Computed values

Crystal; Space group; Theory; Energy of mixing ΔE_mix (reference states: PdNi2Sn4 and PdCo2Sn4, both in space group C2/m) [meV per atom]
PdCoNiSn4 intermetallic; P1; MACE-MPA-0 (machine-learned potential); -1.952